Relaxed structures from a DFT study of an ordered monolayer of the alkyne C12H5F17 (C-H* + R-C≡CH → C-CH=CHR*, R = 1H,1H,2H,2H-perfluorodecyl) on diamond(111), with one H on each top C atom

They can include metastable forms, forms that only their symmetry keeps from distorting, and reference structures, such as a clean host or a free molecule. Many lattices were held, and may come from another functional. Learned potentials proposed many of the starting structures, and made any amorphous part.

A slab (84 C, 34 F and 30 H atoms), relaxed in rev-vdW-DF2 with the first 30 atoms held:
148
Lattice="1.2577 10.892 0 -5.0308 0 0 0 0 42" pbc="T T F"
H -3.773 0.726 1
H -1.258 0.726 1
H -2.515 2.905 1
H 0 2.905 1
H -3.773 5.083 1
H -1.258 5.083 1
H -2.515 7.261 1
H 0 7.261 1
H -3.773 9.44 1
H -1.258 9.44 1
C -3.773 0.726 2.101
C -1.258 0.726 2.101
C -2.515 2.905 2.101
C 0 2.905 2.101
C -3.773 5.083 2.101
C -1.258 5.083 2.101
C -2.515 7.261 2.101
C 0 7.261 2.101
C -3.773 9.44 2.101
C -1.258 9.44 2.101
C -2.515 0 2.615
C 0 0 2.615
C -3.773 2.178 2.615
C -1.258 2.178 2.615
C -2.515 4.357 2.615
C 0 4.357 2.615
C -3.773 6.535 2.615
C -1.258 6.535 2.615
C -2.515 8.714 2.615
C 0 8.714 2.615
C -2.515 0.001 4.162
C -0.001 0 4.162
C -3.772 2.176 4.163
C -1.257 2.178 4.16
C -2.515 4.358 4.159
C 0 4.357 4.154
C -3.773 6.535 4.16
C -1.259 6.536 4.161
C -2.516 8.713 4.158
C 0 8.714 4.169
C -0.004 1.45 4.68
C -2.51 1.451 4.68
C -3.774 3.63 4.664
C -1.256 3.631 4.669
C -2.516 5.814 4.681
C -0.001 5.808 4.67
C -3.767 7.984 4.677
C -1.264 7.985 4.679
C -2.516 10.165 4.672
C 0 10.171 4.682
C -2.514 1.458 6.237
C 0.001 1.455 6.236
C -3.774 3.631 6.201
C -1.255 3.631 6.214
C -2.518 5.802 6.241
C -0.001 5.806 6.218
C -3.774 7.985 6.226
C -1.263 7.986 6.231
C -2.515 10.164 6.218
C 0 10.166 6.238
C -3.769 0.727 6.706
C -2.52 2.919 6.703
C 0.006 2.911 6.707
C -3.777 5.07 6.702
C -1.254 5.076 6.713
C 0 7.263 6.696
C -3.772 9.433 6.712
C -1.259 9.44 6.714
C -1.269 0.733 6.785
C -2.523 7.259 6.789
H -3.742 0.716 7.804
H 0.016 2.934 7.819
H -2.53 2.97 7.807
H -3.782 5.019 7.808
H -1.245 5.054 7.826
H 0.015 7.284 7.792
H -3.759 9.393 7.818
H -1.262 9.46 7.824
C -1.148 0.704 8.306
C -2.436 7.253 8.322
H -0.217 0.226 8.624
H -1.474 7.617 8.706
H -4.24 6.417 9.134
H -2.811 1.666 9.284
C -3.236 6.813 9.31
C -1.837 1.169 9.359
H -0.198 0.756 10.651
C -1.256 1.058 10.743
H -3.66 4.74 10.84
H -1.706 6.652 10.807
C -2.804 6.765 10.756
H -0.992 10.025 11.072
H -1.265 2.042 11.243
H -3.043 7.707 11.279
C -3.503 5.608 11.503
C -1.989 0.042 11.639
H 0.539 5.926 11.868
H -2.92 0.463 12.051
F -1.612 4.357 12.203
F -3.797 9.76 12.296
C -2.677 5.121 12.677
C 0.167 10.515 12.786
F -3.976 3.174 13.025
F -1.101 8.581 13.197
F -0.54 0.724 13.395
F -2.128 6.182 13.356
C -3.476 4.26 13.705
C -0.559 9.655 13.858
F 0.509 5.027 14.143
F -1.574 10.416 14.37
F -1.68 2.93 14.503
F -3.856 8.185 14.538
C -2.677 3.749 14.955
C 0.311 9.117 15.044
F -4.08 1.873 15.391
F -2.125 4.826 15.582
F 1.022 10.153 15.568
F -1.394 7.573 15.681
C -3.528 2.952 16.013
C -0.513 8.467 16.214
F -4.524 3.766 16.468
F -4.102 6.632 16.686
F -1.737 1.588 16.798
F -1.204 9.463 16.838
C -2.702 2.441 17.253
C 0.361 7.717 17.284
F -4.134 0.595 17.747
F -3.687 8.562 17.711
F -2.109 3.512 17.855
F -1.461 6.422 18.109
C -3.554 1.68 18.336
C -0.44 7.222 18.542
F -4.534 2.512 18.798
F -4.086 5.317 18.975
F -1.735 0.356 19.157
F -0.959 8.303 19.192
C -2.735 1.185 19.576
C 0.406 6.412 19.581
F -3.618 7.209 20.048
F -2.888 10.194 20.119
F -2.188 2.261 20.212
F -1.385 5.064 20.467
C -3.563 0.398 20.648
C -0.385 5.896 20.83
F -4.517 1.183 21.196
F -0.9 6.921 21.542
F -2.714 0.005 21.627
F 0.478 5.213 21.618

A slab (84 C, 34 F and 30 H atoms), relaxed in rev-vdW-DF2 with the first 30 atoms held:
148
Lattice="1.2577 10.892 0 -5.0308 0 0 0 0 42" pbc="T T F"
H -3.773 0.726 1
H -1.258 0.726 1
H -2.515 2.905 1
H 0 2.905 1
H -3.773 5.083 1
H -1.258 5.083 1
H -2.515 7.261 1
H 0 7.261 1
H -3.773 9.44 1
H -1.258 9.44 1
C -3.773 0.726 2.101
C -1.258 0.726 2.101
C -2.515 2.905 2.101
C 0 2.905 2.101
C -3.773 5.083 2.101
C -1.258 5.083 2.101
C -2.515 7.261 2.101
C 0 7.261 2.101
C -3.773 9.44 2.101
C -1.258 9.44 2.101
C -2.515 0 2.615
C 0 0 2.615
C -3.773 2.178 2.615
C -1.258 2.178 2.615
C -2.515 4.357 2.615
C 0 4.357 2.615
C -3.773 6.535 2.615
C -1.258 6.535 2.615
C -2.515 8.714 2.615
C 0 8.714 2.615
C -2.515 0.001 4.161
C -0.001 0.001 4.16
C -3.773 2.177 4.162
C -1.258 2.178 4.159
C -2.515 4.358 4.159
C 0 4.357 4.153
C -3.772 6.535 4.161
C -1.259 6.536 4.161
C -2.516 8.713 4.159
C 0 8.714 4.169
C -2.51 1.452 4.68
C -0.005 1.45 4.679
C -3.774 3.63 4.663
C -1.257 3.632 4.668
C -2.515 5.814 4.681
C 0 5.808 4.671
C -3.768 7.983 4.679
C -1.264 7.986 4.679
C -2.516 10.165 4.67
C 0.001 10.172 4.68
C -2.516 1.458 6.237
C 0 1.456 6.235
C -3.775 3.631 6.2
C -1.256 3.632 6.213
C -2.516 5.802 6.24
C -0.001 5.806 6.219
C -3.775 7.983 6.229
C -1.262 7.987 6.231
C -2.516 10.165 6.214
C 0 10.167 6.234
C -3.772 0.726 6.704
C -2.52 2.92 6.701
C 0.005 2.911 6.706
C -3.776 5.071 6.703
C -1.254 5.076 6.713
C -0.002 7.262 6.702
C -3.773 9.434 6.71
C -1.258 9.444 6.708
C -1.27 0.734 6.785
C -2.517 7.253 6.788
H -3.75 0.711 7.802
H 0.015 2.935 7.818
H -2.531 2.977 7.804
H -3.779 5.014 7.808
H -1.246 5.059 7.826
H -0.001 7.276 7.804
H -3.762 9.401 7.817
H -1.254 9.483 7.815
C -1.162 0.71 8.309
C -2.454 7.312 8.317
H -0.237 0.232 8.646
H -1.6 7.89 8.694
H -2.838 1.698 9.231
H -4.145 6.28 9.158
C -1.872 1.195 9.339
C -3.244 6.879 9.315
H -0.297 0.753 10.7
C -1.337 1.119 10.742
C -3.02 7.32 10.742
H -3.343 8.373 10.819
H -1.945 7.33 10.991
H -1.193 10.166 11.141
H -1.306 2.128 11.19
H 0.285 6.132 11.403
F -2.746 4.416 11.572
C -2.159 0.199 11.666
C -3.813 6.554 11.815
H -3.078 0.693 12.021
F 1.004 9.901 12.43
C -3.043 5.43 12.475
H -4.103 7.244 12.618
F -1.829 5.9 12.937
C -0.063 10.69 12.862
F 0.295 3.914 13.179
F -1.336 8.757 13.308
F -0.767 0.904 13.46
C -3.814 4.792 13.689
C -0.835 9.872 13.939
F -2.177 3.125 14.113
F 0.555 5.798 14.34
F -1.878 10.644 14.371
C -2.949 4.05 14.759
F -4.004 8.63 14.767
C -0.009 9.421 15.191
F -4.359 2.217 15.311
F -2.146 4.97 15.363
F -1.413 7.551 15.65
F 0.494 10.538 15.781
C -3.773 3.308 15.878
F 0.287 4.148 16.343
C -0.822 8.615 16.265
F -1.888 2.071 16.648
F -1.787 9.433 16.775
F -4.152 7.107 16.969
C -2.916 2.843 17.112
C 0.048 8.074 17.456
F -4.223 0.899 17.592
F -2.411 3.946 17.732
F 0.795 9.098 17.959
F -1.717 6.61 18.13
C -3.711 2.013 18.185
C -0.789 7.47 18.639
F 0.292 2.783 18.654
F -1.909 0.666 18.975
F 0.584 5.575 19.115
F -1.426 8.494 19.278
C -2.859 1.545 19.413
C 0.06 6.69 19.697
F -2.247 2.616 19.994
F -3.955 7.495 20.131
F -3.102 10.662 20.069
C -3.669 0.827 20.546
F -1.778 5.439 20.616
C -0.727 6.214 20.963
F -4.528 1.682 21.143
F -2.787 0.384 21.473
F 0.114 5.482 21.731
F -1.171 7.261 21.69

A slab (84 C, 34 F and 30 H atoms), relaxed in rev-vdW-DF2 with the first 30 atoms held:
148
Lattice="1.2577 10.892 0 -5.0308 0 0 0 0 42" pbc="T T F"
H -3.773 0.726 1
H -1.258 0.726 1
H -2.515 2.905 1
H 0 2.905 1
H -3.773 5.083 1
H -1.258 5.083 1
H -2.515 7.261 1
H 0 7.261 1
H -3.773 9.44 1
H -1.258 9.44 1
C -3.773 0.726 2.101
C -1.258 0.726 2.101
C -2.515 2.905 2.101
C 0 2.905 2.101
C -3.773 5.083 2.101
C -1.258 5.083 2.101
C -2.515 7.261 2.101
C 0 7.261 2.101
C -3.773 9.44 2.101
C -1.258 9.44 2.101
C -2.515 0 2.615
C 0 0 2.615
C -3.773 2.178 2.615
C -1.258 2.178 2.615
C -2.515 4.357 2.615
C 0 4.357 2.615
C -3.773 6.535 2.615
C -1.258 6.535 2.615
C -2.515 8.714 2.615
C 0 8.714 2.615
C -2.516 0 4.153
C 0 0.002 4.159
C -3.774 2.179 4.162
C -1.256 2.179 4.163
C -2.515 4.356 4.171
C 0 4.355 4.162
C -3.773 6.535 4.16
C -1.258 6.536 4.16
C -2.516 8.713 4.157
C 0 8.712 4.161
C -2.515 1.453 4.668
C 0 1.457 4.686
C -3.778 3.627 4.683
C -1.252 3.628 4.685
C -2.515 5.816 4.678
C 0 5.807 4.671
C -3.768 7.986 4.678
C -1.264 7.987 4.677
C -2.516 10.165 4.665
C 0 10.165 4.663
C -2.515 1.451 6.208
C -3.771 3.628 6.238
C -1.257 3.629 6.244
C -2.515 5.812 6.227
C -0.001 5.808 6.215
C -3.774 7.991 6.232
C -1.258 7.992 6.233
C -2.514 10.164 6.206
C -0.001 10.167 6.2
C 0.001 1.447 6.255
C -3.761 0.713 6.704
C -1.27 0.714 6.7
C -2.514 2.9 6.718
C -3.769 5.084 6.708
C -1.261 5.088 6.713
C -0.003 7.261 6.698
C -3.777 9.449 6.703
C -1.253 9.45 6.698
C 0.003 2.894 6.799
C -2.505 7.27 6.783
H -3.697 0.678 7.805
H -1.336 0.673 7.801
H -2.518 2.885 7.828
H -3.748 5.086 7.812
H -1.286 5.123 7.819
H -0.027 7.245 7.792
H -3.784 9.471 7.817
H -1.246 9.499 7.803
C 0.003 2.984 8.331
C -2.616 7.261 8.31
H -0.003 4.011 8.715
H -3.589 6.895 8.653
H -0.025 0.987 9.049
H -0.837 8.049 9.225
C -0.021 2.051 9.291
C -1.853 7.658 9.34
C -0.116 2.327 10.773
H -3.467 7.642 10.757
C -2.364 7.633 10.755
H -1.141 2.661 11.019
H -0.351 0.193 11.136
H -4.471 3.144 11.082
H -2.31 5.481 11.123
H -2.035 8.545 11.286
H -0.778 6.312 11.5
C -1.876 6.404 11.543
H -3.765 0.814 11.56
C -4.842 1.051 11.575
C -0.256 1.172 13.016
C -2.271 6.521 13.005
F -1.604 1.503 13.052
F -3.628 6.775 13.111
F 0.399 9.787 13.274
F -2.73 4.222 13.354
F -4.601 2.183 13.645
F -0.639 4.926 13.599
F -1.618 7.591 13.572
F -2.535 10.364 13.719
C -1.949 5.242 13.84
C 1.19 10.756 13.847
C -2.172 5.357 15.386
C 0.845 10.879 15.372
F -1.631 0.593 15.485
F -3.462 5.75 15.603
F -0.231 8.772 15.666
F -0.741 3.481 15.77
F -2.933 3.166 15.936
F -1.328 6.315 15.862
F -4.493 0.777 15.953
F -3.062 8.865 15.959
C -1.914 4.033 16.194
C 0.791 9.525 16.161
C -1.806 4.258 17.748
C 0.571 9.706 17.71
F -0.487 10.546 17.911
F -0.661 4.959 18.001
F -0.726 2.176 18.11
F -3.874 7.425 18.103
F -1.001 7.964 18.114
F -2.88 4.99 18.155
F -3.333 10.266 18.236
F -2.929 2.267 18.44
C 0.251 8.373 18.474
C -1.751 2.939 18.591
C 0.273 8.499 20.035
C -1.506 3.153 20.123
F -0.273 3.707 20.307
F -0.656 9.427 20.408
F -1.273 6.707 20.492
F -3.522 8.902 20.452
F -0.589 0.986 20.577
F -2.455 3.996 20.621
F -4.154 6.24 20.561
C -0.051 7.184 20.813
F -2.747 1.253 20.936
C -1.54 1.852 20.988
F -0.036 7.462 22.139
F -1.285 2.191 22.274

A slab (48 C, 17 F and 17 H atoms), relaxed in rev-vdW-DF2 with the first 18 atoms held:
82
Lattice="-1.2577 6.5352 0 -5.0308 0 0 0 0 42" pbc="T T F"
H -3.773 0.726 1
H -1.258 0.726 1
H -5.031 2.905 1
H -2.515 2.905 1
H -3.773 5.083 1
H -1.258 5.083 1
C -3.773 0.726 2.101
C -1.258 0.726 2.101
C -5.031 2.905 2.101
C -2.515 2.905 2.101
C -3.773 5.083 2.101
C -1.258 5.083 2.101
C -2.515 0 2.615
C 0 0 2.615
C -3.773 2.178 2.615
C -1.258 2.178 2.615
C -5.031 4.357 2.615
C -2.515 4.357 2.615
C -5.03 0 4.163
C -2.517 0.001 4.163
C -3.773 2.178 4.161
C -1.257 2.176 4.163
C -5.031 4.358 4.159
C -2.516 4.357 4.155
C -5.025 1.45 4.681
C -2.52 1.451 4.683
C -3.774 3.631 4.669
C -1.257 3.63 4.664
C -5.031 5.814 4.682
C -2.516 5.808 4.672
C -5.03 1.455 6.237
C -2.514 1.456 6.242
C -3.774 3.631 6.214
C -1.258 3.63 6.201
C -5.031 5.806 6.243
C -2.517 5.806 6.218
C -1.256 0.725 6.712
C -5.035 2.911 6.708
C -2.511 2.917 6.703
C -3.771 5.076 6.714
C -1.264 5.069 6.703
C -3.763 0.734 6.789
H -1.262 0.712 7.811
H -5.044 2.933 7.821
H -2.503 2.975 7.806
H -1.293 5.001 7.809
H -3.754 5.059 7.827
C -3.846 0.654 8.311
H -4.679 0.029 8.645
H -2.256 1.77 9.234
C -3.129 1.12 9.344
H -5.471 6.442 10.725
C -3.49 0.74 10.754
H -4.924 2.378 11.02
F -2.682 3.705 11.116
H -2.603 0.36 11.291
C -4.143 1.854 11.596
C -3.179 2.894 12.127
H -4.63 1.395 12.469
F -4.866 4.491 12.566
F -2.085 2.291 12.719
F -2.412 5.703 13.054
C -3.857 3.808 13.2
C -2.963 4.842 13.966
F -4.409 2.978 14.138
F -4.684 6.433 14.392
F -1.965 4.161 14.596
C -3.739 5.689 15.046
F -0.994 1.011 15.051
C -1.59 0.127 15.9
F -4.358 4.835 15.907
F -3.388 1.625 16.394
F -1.887 5.93 16.537
F -0.969 2.864 16.947
C -2.38 0.932 16.999
C -1.514 1.958 17.806
F -2.914 0.046 17.889
F -3.273 3.518 18.342
F -0.513 1.288 18.45
C -2.288 2.777 18.894
F -1.406 3.612 19.491
F -2.82 1.967 19.834

A slab (48 C, 17 F and 17 H atoms), relaxed in rev-vdW-DF2 with the first 18 atoms held:
82
Lattice="-1.2577 6.5352 0 -5.0308 0 0 0 0 42" pbc="T T F"
H -3.773 0.726 1
H -1.258 0.726 1
H -5.031 2.905 1
H -2.515 2.905 1
H -3.773 5.083 1
H -1.258 5.083 1
C -3.773 0.726 2.101
C -1.258 0.726 2.101
C -5.031 2.905 2.101
C -2.515 2.905 2.101
C -3.773 5.083 2.101
C -1.258 5.083 2.101
C -2.515 0 2.615
C 0 0 2.615
C -3.773 2.178 2.615
C -1.258 2.178 2.615
C -5.031 4.357 2.615
C -2.515 4.357 2.615
C -5.03 0.001 4.164
C -2.516 0 4.162
C -3.774 2.177 4.159
C -1.258 2.177 4.166
C -5.031 4.358 4.16
C -2.515 4.357 4.154
C -2.522 1.45 4.68
C -5.026 1.451 4.684
C -3.772 3.629 4.666
C -1.258 3.632 4.669
C -5.03 5.814 4.684
C -2.515 5.807 4.67
C -5.032 1.456 6.246
C -2.517 1.454 6.234
C -3.771 3.628 6.207
C -1.259 3.633 6.211
C -5.03 5.805 6.246
C -2.515 5.806 6.215
C -1.262 0.723 6.706
C -5.034 2.919 6.706
C -2.512 2.908 6.708
C -3.765 5.069 6.706
C -1.262 5.077 6.712
C -3.779 0.735 6.792
H -1.267 0.7 7.802
H -2.514 2.927 7.821
H -5.032 2.98 7.809
H -3.736 5.009 7.814
H -1.281 5.058 7.825
C -3.703 0.661 8.319
H -2.846 0.083 8.68
H -0.378 1.66 9.137
C -4.506 1.067 9.311
C -4.333 0.631 10.741
H -6.13 6.208 10.872
H -3.278 0.407 10.976
F -3.596 3.502 11.175
H -0.823 2.066 11.365
C -4.942 1.597 11.769
C -4.013 2.699 12.225
H -0.211 1.047 12.672
F -5.708 4.29 12.662
F -2.868 2.156 12.782
F -3.286 5.527 13.135
C -4.695 3.612 13.297
C -3.81 4.658 14.056
F -5.244 2.782 14.236
F -5.551 6.222 14.507
F -2.794 3.996 14.678
F -1.856 0.824 15.14
C -4.588 5.49 15.147
F -5.185 4.625 16.012
C -3.702 6.474 15.994
F -4.24 1.443 16.478
F -2.735 5.752 16.633
F -1.822 2.674 17.042
C -3.237 0.746 17.089
C -2.372 1.77 17.9
F -5.036 6.397 17.977
F -4.129 3.333 18.43
F -1.375 1.097 18.547
C -3.147 2.591 18.986
F -2.265 3.425 19.584
F -3.682 1.783 19.924

A slab (48 C, 17 F and 17 H atoms), relaxed in rev-vdW-DF2 with the first 18 atoms held:
82
Lattice="-1.2577 6.5352 0 -5.0308 0 0 0 0 42" pbc="T T F"
H -3.773 0.726 1
H -1.258 0.726 1
H -5.031 2.905 1
H -2.515 2.905 1
H -3.773 5.083 1
H -1.258 5.083 1
C -3.773 0.726 2.101
C -1.258 0.726 2.101
C -5.031 2.905 2.101
C -2.515 2.905 2.101
C -3.773 5.083 2.101
C -1.258 5.083 2.101
C -2.515 0 2.615
C 0 0 2.615
C -3.773 2.178 2.615
C -1.258 2.178 2.615
C -5.031 4.357 2.615
C -2.515 4.357 2.615
C -5.03 0.001 4.163
C -2.517 0.001 4.162
C -3.773 2.177 4.162
C -1.258 2.176 4.164
C -5.03 4.359 4.159
C -2.516 4.357 4.155
C -5.026 1.45 4.683
C -2.52 1.449 4.683
C -3.773 3.631 4.67
C -1.257 3.631 4.662
C -5.031 5.814 4.682
C -2.516 5.81 4.672
C -5.033 1.456 6.242
C -2.514 1.455 6.242
C -3.772 3.63 6.218
C -1.257 3.632 6.196
C -5.032 5.808 6.242
C -2.517 5.809 6.219
C -1.258 0.726 6.722
C -5.038 2.914 6.704
C -2.506 2.912 6.7
C -3.768 5.076 6.711
C -1.265 5.072 6.701
C -3.772 0.73 6.793
H -1.26 0.719 7.831
H -5.079 2.943 7.812
H -2.455 2.947 7.804
H -1.304 5.02 7.81
H -3.738 5.052 7.823
C -3.799 0.638 8.319
H -5.173 6.148 8.689
H -3.619 2.603 9.167
C -3.734 1.529 9.32
H -4.286 0.101 10.821
C -3.809 1.094 10.761
H -5.448 2.512 11.133
H -2.794 0.961 11.18
F -3.277 4.022 11.202
C -4.593 2.063 11.666
C -3.729 3.183 12.213
H -4.998 1.521 12.534
F -5.481 4.725 12.62
F -2.602 2.658 12.819
F -3.068 5.991 13.147
C -4.469 4.063 13.272
C -3.61 5.118 14.054
F -5.02 3.213 14.19
F -4.099 0.151 14.462
F -2.605 4.462 14.699
F -1.679 1.283 15.145
C -4.411 5.951 15.125
C -2.278 0.397 15.989
F -5.031 5.087 15.975
F -4.088 1.89 16.458
F -2.578 6.209 16.64
F -1.679 3.14 17.035
C -3.083 1.202 17.077
C -2.229 2.234 17.891
F -3.624 0.315 17.961
F -3.999 3.788 18.405
F -1.232 1.57 18.547
C -3.017 3.053 18.969
F -2.144 3.894 19.572
F -3.553 2.243 19.907

A slab (54 C, 17 F and 19 H atoms), relaxed in rev-vdW-DF2 with the first 21 atoms held:
90
Lattice="-5.0308 -4.3568 0 1.2577 -6.5352 0 0 0 42" pbc="T T F"
H -3.773 -7.987 1
H -1.258 -7.987 1
H -2.515 -5.809 1
H 0 -5.809 1
H -3.773 -3.631 1
H -1.258 -3.631 1
H 0 -1.452 1
C -3.773 -7.987 2.101
C -1.258 -7.987 2.101
C -2.515 -5.809 2.101
C 0 -5.809 2.101
C -3.773 -3.631 2.101
C -1.258 -3.631 2.101
C 0 -1.452 2.101
C -2.515 -8.714 2.615
C -3.773 -6.535 2.615
C -1.258 -6.535 2.615
C -2.515 -4.357 2.615
C 0 -4.357 2.615
C -1.258 -2.178 2.615
C 0 0 2.615
C -2.515 -8.713 4.164
C -3.772 -6.536 4.161
C -1.258 -6.537 4.163
C -2.515 -4.355 4.159
C 0 -4.357 4.156
C -1.259 -2.178 4.162
C -0.002 -0.001 4.159
C -3.773 -9.441 4.67
C -2.512 -7.264 4.687
C -0.004 -7.264 4.683
C -3.773 -5.081 4.666
C -1.257 -5.084 4.668
C -2.515 -2.899 4.683
C -0.002 -2.904 4.67
C -3.775 -9.441 6.214
C 0.003 -7.261 6.243
C -3.772 -5.079 6.204
C -1.256 -5.084 6.209
C -2.517 -2.908 6.244
C -0.002 -2.906 6.215
C -2.519 -7.259 6.254
C -3.788 -7.993 6.709
C -2.519 -5.793 6.706
C 0.002 -5.804 6.71
C -3.78 -3.636 6.711
C -1.254 -3.641 6.708
C 0.015 -1.452 6.705
C -1.266 -7.983 6.793
H -3.844 -8.026 7.811
H 0.005 -5.782 7.824
H -2.522 -5.728 7.81
H -3.796 -3.658 7.823
H -1.233 -3.693 7.817
H 0.078 -1.442 7.813
C -1.168 -8.027 8.314
H -1.508 -1.969 8.672
H -2.913 -7.108 9.141
C -1.957 -7.606 9.311
F -3.352 -5.158 10.693
C -1.593 -7.801 10.752
H -1.851 -1.727 10.828
H -0.917 -5.746 11.119
H -2.299 -8.501 11.229
C -1.565 -6.508 11.584
C -2.927 -5.871 11.806
F -3.9 -6.823 12.053
F -3.566 -10.124 12.433
H -1.146 -6.739 12.573
F -2.031 -3.872 12.692
C -2.898 -4.885 13.018
C -4.252 -4.251 13.487
F -0.057 -0.902 13.87
F -2.388 -5.572 14.09
F -2.09 -8.712 14.238
F 0.225 -4.155 14.267
C -2.836 -9.769 14.683
C 0.85 -4.848 15.263
F 0.059 -5.893 15.647
F -3.43 -3.853 15.699
F -0.861 -2.513 16.012
F -3.133 -7.255 16.186
C -4.002 -8.257 16.509
C -0.302 -3.248 17.017
F -1.166 -4.236 17.387
F -3.474 -8.984 17.537
F -4.386 -5.589 17.931
C -0.146 -2.283 18.24
F -1.374 -1.817 18.566
F 0.372 -2.925 19.309

A slab (54 C, 17 F and 19 H atoms), relaxed in rev-vdW-DF2 with the first 21 atoms held:
90
Lattice="-5.0308 -4.3568 0 1.2577 -6.5352 0 0 0 42" pbc="T T F"
H -3.773 -7.987 1
H -1.258 -7.987 1
H -2.515 -5.809 1
H 0 -5.809 1
H -3.773 -3.631 1
H -1.258 -3.631 1
H 0 -1.452 1
C -3.773 -7.987 2.101
C -1.258 -7.987 2.101
C -2.515 -5.809 2.101
C 0 -5.809 2.101
C -3.773 -3.631 2.101
C -1.258 -3.631 2.101
C 0 -1.452 2.101
C -2.515 -8.714 2.615
C -3.773 -6.535 2.615
C -1.258 -6.535 2.615
C -2.515 -4.357 2.615
C 0 -4.357 2.615
C -1.258 -2.178 2.615
C 0 0 2.615
C -3.772 -10.89 4.159
C -2.517 -8.713 4.163
C -3.773 -6.537 4.161
C -1.259 -6.536 4.161
C -2.515 -4.357 4.156
C 0.001 -4.356 4.163
C -1.256 -2.179 4.161
C -3.773 -9.434 4.684
C -2.521 -7.264 4.683
C 0.001 -7.26 4.666
C -3.772 -5.085 4.667
C -1.257 -5.083 4.672
C -2.516 -2.905 4.671
C 0.004 -2.907 4.683
C -3.773 -9.444 6.246
C -2.511 -7.26 6.244
C 0.002 -7.258 6.204
C -3.771 -5.086 6.209
C -1.258 -5.083 6.219
C -2.517 -2.905 6.217
C -0.001 -2.903 6.244
C -1.244 -7.985 6.703
C -2.513 -5.803 6.712
C -0.005 -5.815 6.713
C -3.771 -3.643 6.704
C -1.268 -3.632 6.71
C -0.003 -1.441 6.704
C -3.771 -7.987 6.797
H -1.192 -7.96 7.804
H -2.511 -5.783 7.825
H -0.019 -5.838 7.825
H -3.766 -3.701 7.808
H -1.312 -3.648 7.821
H -0.016 -1.388 7.814
C -3.843 -7.944 8.328
H 0.297 -3.085 8.725
H -2.105 -8.94 9.061
C -3.029 -8.411 9.287
F -0.468 -7.217 10.111
C -3.321 -8.312 10.756
H -4.33 -7.899 10.927
H -3.314 -9.328 11.18
F -1.906 -2.612 11.189
C -0.874 -7.785 11.311
H -2.452 -6.388 11.366
C -2.328 -7.462 11.579
F -4.881 -5.129 11.808
C 0.147 -7.224 12.354
F -0.163 -5.9 12.541
H -2.53 -7.608 12.652
F -0.955 -2.719 13.628
C -1.026 -1.364 13.763
F -3.696 -5.886 14.077
F -3.377 -10.441 14.446
F -0.899 -7.589 14.473
C -4.798 -5.254 14.587
C 0.157 -1.222 16.121
F -2.742 -4.499 16.304
F -0.378 -2.466 16.291
F -2.81 -6.709 16.515
F 0.601 -6.84 16.721
C -3.46 -5.545 16.81
C -3.52 -5.387 18.366
F -1.148 -5.056 18.534
F -3.836 -4.095 18.666
F -4.489 -6.212 18.864
F -1.921 -7.053 19.049
C -2.179 -5.729 19.097
F -2.284 -5.358 20.392

A slab (54 C, 17 F and 19 H atoms), relaxed in rev-vdW-DF2 with the first 21 atoms held:
90
Lattice="-5.0308 -4.3568 0 1.2577 -6.5352 0 0 0 42" pbc="T T F"
H -3.773 -7.987 1
H -1.258 -7.987 1
H -2.515 -5.809 1
H 0 -5.809 1
H -3.773 -3.631 1
H -1.258 -3.631 1
H 0 -1.452 1
C -3.773 -7.987 2.101
C -1.258 -7.987 2.101
C -2.515 -5.809 2.101
C 0 -5.809 2.101
C -3.773 -3.631 2.101
C -1.258 -3.631 2.101
C 0 -1.452 2.101
C -2.515 -8.714 2.615
C -3.773 -6.535 2.615
C -1.258 -6.535 2.615
C -2.515 -4.357 2.615
C 0 -4.357 2.615
C -1.258 -2.178 2.615
C 0 0 2.615
C -2.514 -8.713 4.163
C -3.771 -6.537 4.16
C -1.258 -6.536 4.163
C -2.515 -4.355 4.16
C 0 -4.357 4.156
C -1.259 -2.177 4.161
C -0.001 -0.001 4.16
C -3.773 -9.44 4.672
C -2.511 -7.264 4.683
C -0.004 -7.263 4.682
C -3.771 -5.083 4.666
C -1.257 -5.083 4.672
C -2.515 -2.899 4.683
C -0.002 -2.905 4.667
C -3.773 -9.439 6.219
C -2.519 -7.259 6.244
C 0.002 -7.262 6.241
C -3.77 -5.084 6.205
C -1.257 -5.083 6.22
C -2.518 -2.91 6.243
C -0.003 -2.905 6.209
C -3.785 -7.984 6.705
C -2.518 -5.802 6.713
C 0.003 -5.802 6.711
C -3.778 -3.641 6.708
C -1.254 -3.636 6.713
C 0.015 -1.456 6.7
C -1.262 -7.987 6.791
H -3.835 -7.963 7.808
H -2.53 -5.779 7.825
H 0.008 -5.768 7.824
H -3.785 -3.684 7.817
H -1.238 -3.652 7.827
H 0.082 -1.471 7.808
C -1.16 -7.974 8.314
H -0.186 -7.619 8.672
H -2.966 -8.731 9.215
C -1.952 -8.344 9.332
F -3.533 -5.746 10.615
C -1.445 -8.255 10.75
H -1.076 -6.097 10.778
H -1.63 -1.981 10.771
H -1.957 -8.989 11.386
C -1.552 -6.869 11.405
C -2.965 -6.393 11.702
F -3.811 -7.44 12.017
F -3.549 -10.564 12.345
H -1.006 -6.897 12.359
F -2.072 -4.402 12.608
C -2.949 -5.413 12.919
C -4.291 -4.759 13.383
F -0.143 -1.398 13.693
F -2.446 -6.119 13.983
F -2.088 -9.283 14.241
F 0.187 -4.705 14.216
C -4.132 -3.798 14.627
C 0.815 -5.402 15.206
F 0.025 -6.449 15.588
F -3.509 -4.478 15.631
F -0.886 -3.05 16.006
F -3.188 -7.79 16.113
C -4.029 -8.811 16.45
C -0.329 -3.82 16.986
F -1.198 -4.817 17.323
F -3.465 -9.53 17.465
F -4.395 -6.205 17.981
C -0.166 -2.903 18.245
F -1.391 -2.439 18.585
F 0.34 -3.591 19.291
